DFT results

Within HSE06+D3, C5H9NO3S (P1, No. 1) is found to have a calculated smallest direct gap of 5.686 eV.

Within DFT-PBEsol, Ti5Zn2 (C2/m) is found to have an energy of formation of -0.1 eV/atom.

Within rev-vdW-DF2, Sn3Ta2S10 (P-3m1, No. 164) is found to have a density of states within about 0.4 eV of the Fermi level of 0.260 states/eV per atom.

Cr2Sc2Ba3As2O5 (I4/mmm, No. 139) (-2% biaxial strain in the (100) plane) was studied in DFT (r2SCAN), where its lattice constant c equals 28.38 Å, its density equals 5.627 g/cm³, its mean distance to the nearest neighbour equals 2.336 Å, its shortest distance from As to its first shell of neighbours equals 2.517 Å, its longest distance from As to its first shell of neighbours equals 2.555 Å and its strain normal to the (100) plane equals 1.951 %.

Rb2LiAlH6 (Fm-3m) was studied in DFT (LDA), where its calculated smallest direct gap equals 2.765 eV.

LaZn4 (Cmcm) (+5.4% shear strain between [001] and [100]) was studied in SCAN+rVV10, where its density of states within about 0.2 eV of the Fermi level equals 0.531 states/eV per atom.

Within vdW-DF-C09, Co5MoTaW (Cm, No. 8) is found to have a density of states within about 0.2 eV of the Fermi level of 0.979 states/eV per atom.

CuY (Cmcm, No. 63) was studied in r2SCAN+SOC, where its volume equals 22 Å³/atom.